Calculations on the dissociative attachment of a free electron to PO2F (gas phase, products PO2⁻ and F) with PBE0-D3(BJ)//ωB97X-D3(BJ) (remark: not checked against measurements) yield a reaction threshold energy from thermochemistry at 0 K of 1.77 eV.

Calculations on the first transition state in the aqueous cleavage of the Si-C bond of Si(OH)2F-CH3 (a cluster model of a low-k organosilicate) by acid hydrolysis with H3O⁺ (3 further explicit waters, etchant at 1 mol/L, associative path; at this point: Si-O forms) with B3LYP-D4/C-PCM yield an internuclear distance of the scissile Si–C bond to the leaving group of 1.851 Å, an imaginary frequency (absolute value) of 78 cm^-1, a forming Si–O bond distance of 2.221 Å and an angle θ between the incipient bond and the bond to the leaving group (LG) of 86 °.

With CCSD(T)//ωB97X-D3(BJ), we obtain for the dissociative attachment of a free electron to WH2Cl3 (gas phase, products WH2Cl2⁻ and Cl) (remark: not checked against measurements; a structure keeps a stray imaginary mode) a reaction threshold energy from thermochemistry at 0 K of 1.73 eV.

Calculations on a F–H defect pair (F_i–H_i) in IGZO (P2/m, No. 10) (with its cations ordered, net spin 1 μB at charge +1 and 0 μB at charge 0) with DD-r2SCAN + one-dimensional multiphonon theory with HSE06 coupling (remark: the same atoms are lower as another defect; other routes probably dominate; such values missed their lab check badly, and real capture can be far faster) yield an electron capture cross-section σn at room temperature via direct multiphonon emission, defect charge q = +1 before capture of 1.4e-19 cm² and a hole-capture cross section of the 0 charge state at room temperature, direct multiphonon process of 2.3e-16 cm².

Calculations on the gas-phase dissociation i-C3F7OCH3⁻ (in loosely held pieces) → (CF3)2CFOCH2 + H⁻ (parent molecule: heptafluoroisopropyl methyl ether) with ωB97M-V//ωB97X-D3(BJ) (remark: not checked against measurements) yield a fragmentation energy at 0 K of 4.14 eV.

With CCSD(T)//ωB97X-D3(BJ), we obtain for gaseous SiMe3(NHSiMe3) (name: hexamethyldisilazane (HMDS)) (remark: not checked against measurements) a vertical ionization energy of 8.86 eV and an adiabatic ionization energy of 8.39 eV.

With ωB97M-V without VV10//ωB97X-D3(BJ), we obtain for gaseous InMe2(SiMe3) (name: dimethyl(trimethylsilyl)indium) a dipole moment of 0.77 D.

Calculations on the reaction O-H* + ZrCp(NMe2)3 → O-Zr(NMe2)3* + CpH (first ligand exchange) on hydroxylated m-ZrO2(-111) with 4.5 bridging OH groups per nm² (1.33 nm² cell) with HSE06-D3(BJ)//r2SCAN+rVV10 (remark: r2SCAN+rVV10 missed its lab check on barriers; a higher saddle may lie on the way; the saddle covers only a later part of the step) yield an Ea (relative to the path's starting point) of 0.33 eV, an ETS − E(separated reactants) of -2.67 eV, an activation energy of the reverse reaction starting from the adsorbed products of 0.79 eV and an overall reaction barrier, maximum energy rise from any state to a subsequent state, including product desorption of 0.81 eV.

Calculations on Fe on Sn's site in α-SnO (P4/nmm) with r2SCAN+rVV10 yield a nearest-neighbour Fe–O distance, charge state 0 of 1.99 Å and a Fe displacement from the ideal lattice site, charge state 0 of 0.61 Å.

Calculations on the gas-phase reaction Hf(CH3)2Cp2 + SiF(OH)(OSiH3)2 → Hf(OSiF(OSiH3)2)(CH3)2Cp + CpH (second reactant: a molecular model of a silanol beside a fluoride; surface modeled: silica) with ωB97M-V//ωB97X-D3(BJ) (remark: not checked against measurements) yield an enthalpy change of the reaction at 298 K of -14.3 kJ/mol, a reaction Gibbs energy ΔrG at 100 °C and 1 bar of -14.7 kJ/mol, a reaction Gibbs energy ΔrG at 200 °C and 1 bar of -13.7 kJ/mol, a reaction Gibbs energy ΔrG at 300 °C and 1 bar of -12.4 kJ/mol and a reaction Gibbs energy ΔrG at 400 °C and 1 bar of -10.9 kJ/mol.

With harmonic transition-state theory on optB88-vdW//rev-vdW-DF2, we obtain for the surface reaction Ni(TMEDA)Cl2(ads) + Al(CH3)2(ads) → Ni(TMEDA)Cl(ads) + Al(CH3)2Cl(ads) on NiAl(110) with Al/Ni termination (tmeda: tetramethylethylenediamine) (remark: the same calculation in rev-vdW-DF2 missed its lab check on barriers; only an estimate, as no saddle converged; further bonds break past the saddle) a base-10 logarithm of the per-site forward rate constant in s⁻¹ at 200 °C and unit coverages of 11.4, a base-10 logarithm of the per-site forward rate constant in s⁻¹ at 300 °C and unit coverages of 11.4, a base-10 logarithm of the per-site forward rate constant in s⁻¹ at 400 °C and unit coverages of 11.3 and a lg(k_rev/s⁻¹) at 300 °C, site-normalised, unit coverages of 2.6.

With CCSD(T)//ωB97X-D3(BJ), we obtain for the gas-phase dissociative electron attachment e⁻ + α-terpinene → C7H9⁻ (SMILES CC1=CC=[C]CC1) + iPr (parent molecule: 1-isopropyl-4-methyl-1,3-cyclohexadiene) (remark: not checked against measurements) a reaction threshold energy from thermochemistry at 0 K of 3.34 eV.

Calculations on a two-atom system of uncharged O and Mo in free space (lowest electronic state found, head-on collision, by centre-of-mass energy) with scalar-relativistic PBE0 (remark: not checked against measurements) yield a minimum interatomic separation R_min in a collision at 1000 eV of 0.4369 Å and a minimum interatomic separation R_min in a collision at 3000 eV of 0.2853 Å.

With scalar-relativistic r2SCAN, we obtain for an isolated pair of neutral H and N atoms (lowest electronic state found, positive if the N end is positive) a dipole moment with the atoms 0.6 Å apart of -1.65 D, a dipole moment with the atoms 0.7 Å apart of -1.66 D, a dipole moment with the atoms 0.8 Å apart of -1.64 D and a dipole moment with the atoms 0.9 Å apart of -1.61 D.

Calculations on a two-atom system of uncharged Zr and Ag in free space (lowest electronic state found, spin-unrestricted) with scalar-relativistic CCSD(T) (remark: unlike r2SCAN's) yield a twice the total spin projection (2S_z) at 0.4 Å of 1, a twice the total spin projection (2S_z) at 0.45 Å of 3, a twice the total spin projection (2S_z) at 0.5 Å of 5 and a twice the total spin projection (2S_z) at 0.6 Å of 3.

Calculations on polar o-Hf0.5Zr0.5O2 with 3.12% of the cations replaced by Ca and 1.56% of the O sites left vacant as compensation ((111) film at -2% biaxial strain, one quasi-random Zr16Hf15CaO63 cell, uniform polarization reversal with oxygen crossing the cation planes, through Pbcm) with r2SCAN+rVV10 yield a mean distance moved by the anions relative to the cations of 0.671 Å and an anion effective charge Z_eff averaged over its displacement of -2.01 e.

Calculations on gaseous TaH4 (name: tantalum tetrahydride) with ωB97X-D3(BJ) yield an E_ZPE of 0.638 eV, an ω_min (harmonic) of 496 cm^-1 and a highest harmonic frequency of 1930 cm^-1.

Calculations on one Ta atom on free-standing pristine monolayer GaS (at the transition state for passing through) with r2SCAN+rVV10 yield an atom–sheet distance, measured from the sheet's mid-plane of 1.28 Å, an atoms-in-molecules (AIM) charge on Ta of 1.13 e, a local magnetic moment on the Ta atom from Hirshfeld partitioning of 0.57 Bohr magnetons, a spin moment of the whole cell (N↑ − N↓) of 1 Bohr magnetons, a closest Ta–S distance of 2.35 Å and a closest Ta–Ga distance of 2.35 Å.

With RPBE on r2SCAN+rVV10 geometries, we obtain for a short-circuited metal-insulator-metal stack of Ru(0001), monoclinic P21/c ZrO2(001) and Ru(0001) (8 cation planes thick, clamped to the polar phase's lattice, twofold axis a along the polar phase's long axis, hcp Ru strained to fit the film, abrupt single-domain model) (remark: not checked against measurements; the electrode is strained by up to 5.5%) a total energy referenced to the corresponding polar-phase capacitor of -86 meV per formula unit and a part of the energy relative to the polar capacitor that comes from the two interfaces and the field of -0.15 J/m².

Calculations on CH3CH(CH3)NC(CH3)NC(CH2)CH3 on the Al-terminated (001) surface of θ-phase CuAl2 with rev-vdW-DF2 yield a minimum bond length from adsorbed-species carbon to surface aluminum of 2.10 Å, a minimum bond length from adsorbed-species nitrogen to surface aluminum of 1.93 Å, a d_max(C-C) within the adsorbate of 1.53 Å and a d_max(C-N) within the adsorbate of 1.51 Å.

With optB88-vdW//rev-vdW-DF2, we obtain for the reaction TiI4* + SiCl3* → TiI3* + SiCl3I* on Si-terminated C49-TiSi2(021) (axes a < c < b) (remark: this method puts whole depositions too far uphill; the surface itself rearranges) a ΔrE for separately adsorbed species of 0.88 eV.

Calculations on the (112) slab of tetragonal MoSi2 with one Ge atom substituted at the Mo site 1.1 Å below its Si-terminated surface (Ge relaxes off the site) with rev-vdW-DF2 (remark: metastable, as the impurity lies lower away from the site) yield a Δz of Ge from the topmost clean-surface atoms (positive outward) of 1.15 Å, a distance of Ge from the ideal lattice position of 2.38 Å, a minimum Ge–Si interatomic distance of 2.45 Å, a QTAIM charge of Ge of 0.06 e and a maximum host-atom displacement Δr_max of 0.55 Å.

With a mean-field microkinetic model on RPBE//rev-vdW-DF2 (worse than guessing on published processes), we obtain for thermal ALD of TiSi on Si-terminated TiSi(210) (axes b < c < a) from TiCl4, then SiHCl3, then H2 (doses: 10 Pa for 2 s then 100 Pa for 10 s then 100 Pa for 10 s, with 5 s purges) (remark: this model missed its lab check; etching; that may be false, as this functional puts deposition too far uphill) a net per-cycle Si growth at 300 °C of -0.35 atoms/nm² and a net per-cycle Ti growth at 300 °C of -0.35 atoms/nm².

With PBE0-D3(BJ)//ωB97X-D3(BJ), we obtain for the gas-phase dissociative ionization e⁻ + RhMeCl → RhCl⁺ + CH3 + 2 e⁻ (remark: not checked against measurements) a reaction threshold energy from thermochemistry at 0 K of 11.03 eV.